Simulation summary

Within B2GP-PLYP-D3(BJ)//ωB97X-D3(BJ), the gas-phase dissociative electron attachment e⁻ + GeMe2Et → GeMeEt⁻ + CH3 (remark: not checked against measurements) is found to have a minimum energy thermochemically required for the reaction at 0 K of 1.50 eV.

the gas-phase dissociation SiHCl3⁻ → SiHCl2 + Cl⁻ was studied in ωB97M-V//ωB97X-D3(BJ) (remark: not checked against measurements), where its dissociation energy at 0 K equals 1.62 eV.

Within r²SCAN+rVV10 with PBEsol's Born charges and ε∞, rutile-phase TiO2 with 1 substitutional Hf on the Ti sublattice per 8-formula-unit supercell (epitaxial (110) film fully strained on a MoO2 substrate, monoclinic Cm, parent rutile axes a ≤ b, monodomain, 0 K, strain held fixed) (remark: this method missed its lab check; for one orientation of the dopants; the cell is polar, so this may be a frozen ferroelectric's response; undoped rutile TiO2 comes out much too soft) is found to have a lowest principal static dielectric constant of 30.9, an intermediate principal static dielectric constant of 72.8 and a highest principal value of the static permittivity tensor of 72.8.

Within HISS, F substituting for C (F(C)) in 4H-silicon carbide (C k-site, spin moment 0 μB at q = +3, 1 μB at q = +2, not the ground-state structure at q = +3 but a metastable one) (remark: one charge is never the lowest (negative U); such barriers missed their lab check, and real ones can be far lower) is found to have a classical h⁺ capture barrier (CCD curve crossing, q_initial = +2) of 0.28 eV.

An O atom (bonded to 2 In, 1 Ga and 1 Zn; 3.86 Å from the defect) at an O vacancy (charge 0; the missing O was bonded to 1 In, 1 Ga and 1 Zn; nearest metals Zn at 1.7 Å, In at 2.0 Å, Ga at 2.6 Å, Zn at 3.2 Å and Ga at 3.6 Å) in amorphous In-Ga-Zn-O (In:Ga:Zn = 1:3:2) was studied in HSE06 on r²SCAN geometries (remark: such values missed their lab check; a learned potential made the glass), where its oxygen-17 quadrupolar coupling C_Q equals -4.03 MHz.

Within scalar-relativistic LDA, an isolated pair of neutral Li and Ge atoms (lowest electronic state found, classical scattering by the repulsive part of the potential, by centre-of-mass energy) (remark: not checked against measurements) is found to have a σMT(E = 100 eV) of 1.65 Å², a σMT(E = 300 eV) of 0.844 Å², a σMT(E = 1000 eV) of 0.334 Å² and a σMT(E = 3000 eV) of 0.127 Å².

the gas-phase dissociation Hdmae → NMe2 + CH2CH2OH (parent molecule: 2-dimethylaminoethanol) was studied in r²SCAN-D4//ωB97X-D3(BJ) (remark: not checked against measurements), where its ΔE_diss(0 K) equals 2.99 eV.

Within r²SCAN+rVV10 with PBEsol's Born charges and ε∞, rutile-phase TiO2 with 4 substitutional Ge on the Ti sublattice per 8-formula-unit supercell (one quasirandom arrangement, zero-stress geometry, space group Cm (No. 8), ideal rutile axis convention a ≤ b, one domain, strain clamped, 0 K) (remark: this method missed its lab check; the cell is polar, so this may be a frozen ferroelectric's response; undoped rutile TiO2 comes out much too soft) is found to have a lowest principal static dielectric constant of 36.1, an intermediate principal static dielectric constant of 39.8 and a highest principal value of the static permittivity tensor of 93.5.